the SiH(CH3)3 adsorbate on Mo(110) was studied in rev-vdW-DF2 (remark: some starts fell apart, so it may be short-lived), where its ΔZPE_ads equals -0.03 eV, its sum of net atomic Bader charges over the adsorbate equals -0.08 e, its ΔWF on adsorption, 1.12 nm² per adsorbate equals -0.55 eV and its highest harmonic vibrational frequency of the adsorbate equals 3019 1/cm.
Al(CH3)F2 adsorbed on Ru(0001) was studied in rev-vdW-DF2 (remark: some starts fell apart, so it may be short-lived), where its ΔZPE_ads equals 0.01 eV, its sum of net atomic Bader charges over the adsorbate equals -0.05 e, its ΔWF on adsorption, 1.02 nm² per adsorbate equals 0.03 eV and its highest harmonic vibrational frequency of the adsorbate equals 3028 1/cm.